formula, symmetry, system, method, calculated band gap [eV]
InGaSeTe, "Ima2, No. 46", -3.6% biaxial strain in the (001) plane, hybrid DFT (HSE06), 0.65